When an O atom (of a hydroxyl; neighbours Zn at 2.02 Å (which has 4 O), In at 2.19 Å (6 O), In at 2.25 Å (6 O); H at 1.017 Å; 1.02 Å from the defect) at interstitial H (charge +1; as a hydroxyl; nearest metals Ga at 2.5 Å, In at 2.6 Å, Zn at 2.7 Å, In at 2.8 Å and Ga at 2.8 Å) in amorphous phase of In-Ga-Zn-O with 2:3:1 cation stoichiometry is calculated with HSE06 ΔSCF on r2SCAN geometries (remark: a learned potential made the glass; without the cell's charged background, about 0.2 eV higher per unit of positive charge), the core-level O 1s binding-energy shift (relative to its element's mean in the defect-free film) is 1.17 eV.
When an O atom (neighbours Ga at 1.86 Å (which has 4 O), In at 2.19 Å (5 O), In at 2.21 Å (6 O), In at 2.45 Å (6 O); 2.72 Å from the defect) at interstitial H (charge -1; as H on metal; nearest metals In at 1.8 Å, In at 2.1 Å, In at 3.1 Å, Ga at 3.3 Å and Ga at 3.3 Å) in amorphous In-Ga-O with In:Ga = 1:1 is calculated with HSE06 on r2SCAN geometries (remark: such values missed their lab check; a learned potential made the glass; usually not the lowest form at this charge; includes a lasting rearrangement of the glass), the quadrupole coupling C_Q of ¹⁷O is -3.90 MHz and the field-gradient asymmetry η is 0.50.
We ran r2SCAN+rVV10 on the reaction N-H* + AlH3(NMe3) → N-AlH2(NMe3)* + H2 (first ligand exchange) on (0001) face of β-Si3N4 bearing 6.0 NH2 and 6.0 NH per 100 Å² (1.50 nm² supercell) and found that its H-H distance at the transition state (a bond that the reaction forms) is 1.33 Å, its Al-N distance at the transition state (a bond that the reaction forms) is 1.91 Å, its N-H distance at the transition state (a bond that the reaction breaks) is 1.12 Å, its Al-H distance at the transition state (a bond that the reaction breaks) is 2.43 Å and its lower bound on the transition state's imaginary frequency is 352 cm-1.
When a free-standing 1.19 nm thick (0001) film of Co (P63/mmc) (6 atomic layers, with 9.6 H atoms/nm² adsorbed in an ordered layer on the top face, 300 K, current along [1-100]) is calculated with DFT (PBEsol) (remark: not checked against measurements), the ballistic conductance per width is 17.0 G₀/nm, the ballistic conductance per cross-sectional area is 1.11 ×10¹⁵ S/m², the ratio to the bulk's ballistic conductance per area is 1.02, the ratio to the bulk's conductivity (at the same constant relaxation time) is 0.956 and the share of the ballistic conductance in the majority spin channel is 44 %.
When the reaction Ir(Me-amd)(CO)2* → Ir(Me-amd)(CO)* + CO* on Ir(111) precovered with 7.4 Si per nm² (1.61 nm² cell, Me-amd: N,N'-dimethylacetamidinate) is calculated with RPBE//rev-vdW-DF2 (remark: the barrier may be far too high, as the path may not begin at the reactant's lowest pose), the energy of the transition state relative to the gas-phase reactant is 0.26 eV.
When the F_O defect in a-Ga-Zn-O (Ga/Zn = 1/5) (on the site of a host O formerly bound to Zn (1.82 Å), Zn (2.05 Å), Zn (2.12 Å) and Zn (2.18 Å)) is calculated with HSE06 hybrid DFT (remark: a learned potential made the glass; not checked against measurements; one site in one model), the Fermi level, counted upwards from the conduction band minimum, at which the ion takes two electrons and parts into a neutral O vacancy and a distant ion (charge +1) is 0.17 eV.
When SiHI2 adsorbed on Si-terminated tetragonal WSi2(112) precovered with 4.0 N(CH3)2 per nm² (surface cell area 1.24 nm²) is calculated with rev-vdW-DF2 (remark: this method missed its lab check on clean surfaces), the formation energy (against HI(g), SiH4(g) and H2(g)) is -1.64 eV.
We ran r2SCAN meta-GGA on a Zn atom (bonded to 4 O; 2.66 Å from the defect) at interstitial H (charge +1; as a hydroxyl; nearest metals Zn at 2.2 Å, Zn at 2.3 Å, Zn at 2.5 Å, Zn at 2.7 Å and Zn at 2.7 Å) in amorphous In-Zn-O with In:Zn = 1:3 (remark: not checked against measurements; a learned potential made the glass; without the cell's charged background, about 0.2 eV higher per unit of positive charge; with the core hole its sign may differ) and found that its initial-state Zn 1s binding-energy shift (relative to its element's mean in the defect-free film) is 0.25 eV and its initial-state Zn 1s binding-energy shift (relative to the same atom without the defect) is 0.33 eV.
We ran ωB97X-D3(BJ) on the gas-phase protolysis Pt(CH3)2CpCl + HCl → Pt(CH3)CpCl2 + CH4 and found that its transition-state entropy at 298 K and 1 bar (relative to the separated reactants, singlet path, step 2 of 2) is -127.8 J/(mol K) and its zero-point contribution to the transition-state enthalpy (relative to the separated reactants, singlet path, step 2 of 2) is 8.0 kJ/mol.
We ran PBEsol on rescaled r2SCAN geometries on an isolated [001] wire in vacuum, 0.85 nm in diameter, of ditantalum silicide (Ta2Si) (I4/mcm, no. 140) (periodic Ta12Si6 cell of 18 atoms, current parallel to the wire, at 300 K) (remark: not checked against measurements; functionals differ widely on its moments; very sensitive to the Fermi level) and found that its ballistic conductance (Fermi level shifted by -0.2 eV) is 2.74 G₀, its ballistic conductance (Fermi level shifted by -0.1 eV) is 3.35 G₀, its ballistic conductance (Fermi level shifted by +0.1 eV) is 2.42 G₀ and its ballistic conductance (Fermi level shifted by +0.2 eV) is 2.63 G₀.
We ran TASK on Ga vacancy point defect near the junction of GaN(0001) and Al0.25Ga0.75N lattice-coherent with it in the plane (1.0 Å from interface 2 into the Al0.25Ga0.75N facing the N-polar (000-1) face of GaN, bonded to 4 N) (remark: one site in one model; the defect moves or rebonds away from this site; not converged with the cell's size; a broken-symmetry spin state; the same calculation in HSE06 missed its lab check) and found that its effective correlation energy U (charge +2) is -0.89 eV.
We ran r2SCAN molecular dynamics on one impact of a neutral 35 eV Ar atom on bare amorphous Al2O3 (incident along the normal, aimed at a point 0.1 Å from the highest atom, which is O, on a line that passes 0.10 Å from O at the top and 1.49 Å from Al 0.5 Å below the top, slab at 0 K, depths below the host's highest atom, negative above it) (remark: one trajectory, not a mean; a learned potential made the glass) and found that its depth of the projectile (at 1 fs) is -3.32 Å, its depth of the projectile (at 6 fs) is -2.67 Å, its depth of the projectile (at 11 fs) is -2.03 Å, its depth of the projectile (at 17.2 fs) is -1.31 Å, its depth of the projectile (at 19.5 fs) is -1.10 Å and its depth of the projectile (at 25.8 fs) is -0.68 Å.
We ran RPBE//rev-vdW-DF2 on HCOOH adsorbed on Mo(110) precovered with 1.8 CH2CHCHCH2 per nm² (1.12 nm² cell) (remark: the same calculation in rev-vdW-DF2 missed its lab check on clean surfaces; the layer has a lower arrangement that the search missed) and found that its adsorption energy (negative if bound) is -0.53 eV and its change in adsorption energy from the clean surface (positive if weaker) is 0.14 eV.
When the gas-phase proton-transfer reaction ReF6 + HCl → ReClF5 + HF is calculated with transition-state theory with Eckart tunneling on r2SCAN-D4//ωB97X-D3(BJ) (remark: the same calculation in ωB97M-V missed its lab check on rates; strong spin-orbit coupling is left out), the log10 of the rate constant in cm³ molecule⁻¹ s⁻¹ (100 °C, high-pressure limit) is -25.1, the log10 of the rate constant in cm³ molecule⁻¹ s⁻¹ (200 °C, high-pressure limit) is -22.6, the log10 of the rate constant in cm³ molecule⁻¹ s⁻¹ (300 °C, high-pressure limit) is -20.9 and the log10 of the rate constant in cm³ molecule⁻¹ s⁻¹ (400 °C, high-pressure limit) is -19.7.
We ran r2SCAN ΔSCF on r2SCAN+rVV10 geometries on an O atom (bonded to O, and to 2 Hf of the surface) of intact adsorbed O3 on bare monoclinic HfO2(001) (coverage 0.95 per nm²) (remark: its lab check passed, but had no case like this; the surface is metastable, as it has a lower form; at best metastable, as a reacted form is lower; a bond of the surface opens; less sure, as electrons probably drifted into a level that the hole pulls down) and found that its core-level O 1s binding energy (from the vacuum level of the adsorbate-free surface, calibrated to one measured line) is 537.47 eV, its core-level O 1s binding-energy shift (relative to the substrate's own line) is 1.43 eV and its final-state (screening) part of the O 1s shift (relative to the substrate's own line) is -0.05 eV.
We ran PBE0-D3(BJ)/SMD//B3LYP-D4 on the Si–N bond-breaking reaction between H3PO4 and Si(NH2)3-NH2 (silicon nitride in the cluster approximation) under aqueous conditions (associative pathway, 2 additional explicit waters, etchant concentration 1 mol/L) (remark: this method missed its lab check; ωB97M-V's Si-N barriers are far below those from measured etch rates) and found that its Gibbs energy barrier at 25 °C (largest rise from the reactants or any minimum reached first) is 49.5 kJ/mol and its log10 of the Eyring rate per bond in s⁻¹ (25 °C, 1 mol/L of etchant) is 4.1.
We ran r2SCAN meta-GGA on Mo diffusion along the (21-31) twin boundary in hcp Ru (remark: this method missed its lab check) and found that its activation energy including any defect formation (along [-12-1-3]) is 3.06 eV, its activation energy including any defect formation (in the plane, perpendicular to [-12-1-3]) is 3.33 eV, its activation energy in the easiest direction minus the bulk's is -2.20 eV and its activation energy in the easiest direction minus the bulk's, plus the segregation energy is -2.53 eV.
We ran r2SCAN on r2SCAN+rVV10 geometries on a freestanding (001)-oriented ZrO2 thin film 6 cation layers thick, cut from the ferroelectric orthorhombic Pca2_1 phase (polar axis c, with 2 × (O added as a peroxide) on each face per 27 Å² cell, faces named by its polarization as cut) (remark: not checked against measurements; the film left that phase as it relaxed, and what it became depends on the search; rough, as the bare film leaves this phase) and found that its energy change from the bare film (per O added as a peroxide, taking up O2, negative if favorable) is 0.324 eV.
When the second transition state in the aqueous cleavage of the Si-N bond of Si(NH2)2(OH)-N(SiH3)2 (a cluster model of silicon nitride) by two HF (3 further explicit waters, etchant at 1 mol/L, its parts already together, associative path; at this point: 2 H transfers) is calculated with B3LYP-D4/C-PCM, the Si-N distance (bond to the leaving group) is 1.743 Å and the magnitude of the imaginary frequency is 893 cm-1.
We ran r2SCAN+rVV10 on wz-AlN:Sr,Hf with 12.5% Sr and 12.5% Hf as percentages of all cation sites (stress-free, Al36Sr6Hf6N48 SQS supercell, one configuration, monodomain) and found that its clamped-ion piezoelectric constant e33 is -0.51 C/m², its internal-strain part of the piezoelectric constant e33 is 1.86 C/m² and its clamped-ion elastic constant C33 is 394 GPa.
When an O vacancy near the interface of SiO2 on the polar faces of 4H-SiC (3.5 Å into the amorphous SiO2 from interface 1, the Si face, (0001), of 4H-SiC against SiO2, total charge 0, reaction: Si-Si + HF → Si-F + H-Si) is calculated with r2SCAN meta-GGA (remark: one path at one site in one model; only one step of a longer route, starting from an intermediate; not checked against measurements), the energy of the initial state relative to the neutral site alone and HF in the gas is 0.15 eV, the energy of the transition state relative to the neutral site alone and HF in the gas is 0.85 eV and the energy of the final state relative to the neutral site alone and HF in the gas is -2.42 eV.
We ran r2SCAN meta-GGA on the complex formed by Se at a substitutional site and a Ni interstitial defect in diamond cubic elemental silicon (μ_tot(q = +2) = 0 μB, μ_tot(q = +1) = 1 μB) (remark: such energies were too low in their lab check) and found that its vertical emission energy if radiative (electron capture at charge +2) is 0.60 eV, its vertical photoionization energy (electron release from charge +1) is 0.69 eV, its vertical emission energy if radiative (hole capture at charge +1) is 0.09 eV and its vertical photoionization energy (hole release from charge +2) is 0.18 eV.
When P42/nmc tetragonal Hf0.5Zr0.5O2 containing 6.25% lanthanum and 3.12% tungsten on the metal sites (unstressed, disorder represented by a single Zr15Hf14La2WO64 quasirandom cell) is calculated with DFT (PBEsol) (remark: the same calculation in r2SCAN+rVV10 missed its lab check), the energy relative to the polar Pca21 phase is 14.4 meV per formula unit.
We ran DFT (PBEsol) on Sr/Ta co-substituted Pca2₁ HfO2 (Sr on 3.12% of cation sites, Ta on 6.25% of cation sites) (stress-free, one Hf29Ta2SrO64 SQS, monodomain, 1 = long axis, 3 = polarization direction with fluorite as the nonpolar reference) (remark: not checked against measurements) and found that its elastic constant C44 is 88 GPa, its elastic constant C55 is 88 GPa and its elastic constant C66 is 129 GPa.
We ran rev-vdW-DF2 on a parallel bilayer of boron phosphide in Ab Bc stacking (stacking notation starts at the bottom, capitals mark anions) (remark: not checked against measurements) and found that its interlayer spacing between the facing atomic planes is 3.617 Å, its electrostatic potential step (vacuum above minus below) is 154.7 mV, its interlayer shear mode of rigid layers is 32.0 cm-1, its interlayer breathing mode of rigid layers is 70.7 cm-1 and its mean electrostatic potential at the upper layer's atoms minus the lower's is 154.1 mV.
When the loss of one H atom from adsorbed CCOH to the Al/Ru-terminated RuAl(110) surface, leaving CCO* and H* is calculated with r2SCAN+rVV10//rev-vdW-DF2 (remark: not checked against measurements; the slab's lower magnetic state isn't used), the reaction energy (each species adsorbed separately) is -0.80 eV.
When rutile TiO2 with 2 Ti replaced by Ga and 1 by Mo in a supercell of 16 formula units (lowest in energy of the arrangements tried, relaxed to σij = 0, Cm space group, indexed on the ideal rutile cell with a ≤ b) is calculated with r2SCAN+rVV10 (remark: not checked against measurements), the lattice constant a is 4.591 Å, the lattice constant b is 4.591 Å, the lattice constant c is 2.951 Å, the volume per formula unit is 31.11 Å³ and the largest deviation of a cell angle from 90° is 0.3 degrees.
We ran r2SCAN+rVV10//rev-vdW-DF2 on the reaction SiBrI* → SiI* + Br* on Si-terminated ZrSi2(021) (axes c < a < b) (remark: the same calculation in rev-vdW-DF2 missed its lab check) and found that its activation barrier from the adsorbed reactant is 0.27 eV.
When Ga single atom + 21.8° 5/7 tilt GB (N-N bonds) in free-standing h-BN monolayer is calculated with RPBE on r2SCAN+rVV10 geometries (remark: the same calculation in r2SCAN+rVV10 missed its lab check), the binding energy (at its deepest site, against the free atom, positive if bound) is 0.47 eV, the energy relative to the free atom (at the transition state for passing through) is 2.03 eV, the energy relative to an adatom on the pristine sheet (at its deepest site) is -0.54 eV and the energy relative to an adatom on the pristine sheet (at the transition state for passing through) is 1.96 eV.
We ran harmonic transition-state theory on r2SCAN+rVV10//rev-vdW-DF2 on the reaction Zr(CH3)* + H* → Zr* + CH4* on Al-terminated D023-ZrAl3(110) (remark: the same calculation in rev-vdW-DF2 missed its lab check on barriers; the saddle is only one stage's, and another may be higher; DFT didn't follow the whole path) and found that its log10 of the backward rate constant in s⁻¹ (300 °C, per site at unit coverages) is 10.0.
When the complex formed by In at the Ga position and Sn at the Ga position in beta-gallia (charge +1, on the Ga site with 6 O at 1.94 to 2.07 Å, atom: Sn with 6 O at 2.01 to 2.11 Å, part of the defect) is calculated with r2SCAN meta-GGA, the Bader charge of Sn (ground state) is 2.55 e.
When AlH(CH3)2* → AlH(CH3)* + CH3* on Al-terminated Al3Ta(110) with 3.6 N(CH3)2 nm⁻² preadsorbed (surface cell area 1.4 nm²) is calculated with harmonic transition-state theory on RPBE//rev-vdW-DF2 (remark: the layer rearranges into a higher form than its reference, and a lower one may exist; any barrier to entering the layer is left out; only an estimate, as no saddle converged), the log10 of the reaction probability per collision from the gas (300 °C, if the layer doesn't block it) is -10.3.